| compound | space group | case | expt. | method | result |
|---|---|---|---|---|---|
| Ra3AsI3 | R3c | - | - | r2SCAN+rVV10 | density 6.26 g/cm³; energy above competing phases 3 meV/atom; cohesive energy 3.59 eV/atom |
| Ti8Rh3B6 | Cmmm | - | - | r2SCAN meta-GGA | density 6.35 g/cm³; energy above competing phases 20 meV/atom; cohesive energy 6.25 eV/atom; states at Fermi level 0.48 per eV per atom |
| VUB4 | Cmmm | - | - | DFT (PBE) | density 9.25 g/cm³; energy above competing phases 13 meV/atom; cohesive energy 6.76 eV/atom; states at Fermi level 0.88 per eV per atom |
| Ge2AsTe | R-3m | - | - | r2SCAN+rVV10 | density 5.56 g/cm³; energy above competing phases 36 meV/atom; cohesive energy 3.45 eV/atom; states at Fermi level 0.10 per eV per atom |
| Ag2Cs3Te6 | I4/mmm | no spin | - | r2SCAN+rVV10 | density 5.62 g/cm³; cohesive energy 2.79 eV/atom; states at Fermi level 0.391 per eV per atom |
| RbCaBr3 | Pnma | - | - | r2SCAN meta-GGA | density 3.45 g/cm³; energy above competing phases -35 meV/atom; cohesive energy 3.58 eV/atom |
| KAu3S2 | P-3m1 | - | - | r2SCAN meta-GGA | density 7.10 g/cm³; energy above competing phases 16 meV/atom; cohesive energy 3.33 eV/atom |
| FeMgK2H6 | Fm-3m | - | - | r2SCAN meta-GGA | density 2.53 g/cm³; energy above competing phases 123 meV/atom; cohesive energy 2.36 eV/atom |
| RuRhAs | P4/nmm | - | - | r2SCAN meta-GGA | density 10.01 g/cm³; energy above competing phases 149 meV/atom; cohesive energy 5.10 eV/atom; states at Fermi level 0.88 per eV per atom |
| Cu3Si | Fm-3m | - | - | r2SCAN meta-GGA | density 7.77 g/cm³; cohesive energy 4.09 eV/atom; states at Fermi level 0.214 per eV per atom |
| RbNiCrF6 | Imma | - | - | DFT (PBE) | density 3.75 g/cm³; energy above competing phases -19 meV/atom; cohesive energy 4.27 eV/atom |
| ZnTl3Br5 | I4/mcm | - | - | r2SCAN+rVV10 | density 6.48 g/cm³; energy above competing phases -5 meV/atom; cohesive energy 2.79 eV/atom |
| (PH4)(PI2Cl)I | P1 | - | - | r2SCAN+D4 | density 3.23 g/cm³ |
| HgTa3S6 | P6322 | no spin | - | r2SCAN meta-GGA | density 5.93 g/cm³; cohesive energy 5.24 eV/atom; states at Fermi level 0.70 per eV per atom |
| ZnMgBaAs2 | Cmme | - | - | r2SCAN meta-GGA | density 5.12 g/cm³; energy above competing phases 32 meV/atom; cohesive energy 3.16 eV/atom |
| FeOHBr | C2/m | - | - | r2SCAN+rVV10 | density 4.39 g/cm³; energy above competing phases 22 meV/atom; cohesive energy 3.92 eV/atom |
| MnLi2TeO6 | P-31c | - | - | r2SCAN meta-GGA | density 4.72 g/cm³; energy above competing phases -37 meV/atom; cohesive energy 4.38 eV/atom |
| Be3BN3 | P63/m | - | - | r2SCAN meta-GGA | density 2.35 g/cm³; cohesive energy 5.71 eV/atom |
| Ti2CO | P4/mmm | no spin | - | DFT (PBE) | density 5.16 g/cm³; cohesive energy 7.06 eV/atom; states at Fermi level 0.45 per eV per atom |
| LiCs2AsO4 | I-4 | - | - | r2SCAN meta-GGA | density 4.77 g/cm³; energy above competing phases 34 meV/atom; cohesive energy 4.03 eV/atom |
| Ru3HfSr4O12 | P2_1/c | - | - | r2SCAN meta-GGA | density 6.80 g/cm³; energy above competing phases 1 meV/atom; cohesive energy 5.78 eV/atom |
| PtCs2P2 | Cmcm | - | - | DFT (PBE) | density 5.23 g/cm³; energy above competing phases -133 meV/atom; cohesive energy 3.35 eV/atom |
| Li2(H2PO4)2·H2O | P1 | - | - | r2SCAN+D4 | density 2.09 g/cm³; energy above competing phases 47 meV/atom |
| CrI2 | P-31c | - | CrI2 (phase not stated): density 5.1 g/cm³ (298 K), cohesive energy 2.65 eV per atom (heats of formation) | r2SCAN+rVV10 | density 5.32 g/cm³; energy above competing phases 56 meV/atom; cohesive energy 2.76 eV/atom; states at Fermi level 0.64 per eV per atom |